{"formula": "In3Al3As4Bi2", "sg": "Cm", "xc": "rev-vdW-DF2", "remark": "doubtful: it includes the strain energy of another functional's geometry", "formation energy [eV/atom]": -0.1}
{"formula": "IrPd3Y2", "sg": "R-3m, no. 166", "case": "at 4 GPa", "xc": "r²SCAN+SOC", "volume per atom [Å3/atom]": 18}
{"formula": "Ta2Ge", "sg": "I4/mcm", "xc": "HSE06", "volume per atom [Å3/atom]": 17}
{"formula": "AgNi8CuSn2", "sg": "P3m1", "xc": "MACE-MPA-0 (machine-learned potential)", "remark": "without LO-TO splitting", "highest phonon wavenumber at q = 0 (without LO–TO splitting) [cm⁻¹]": 214}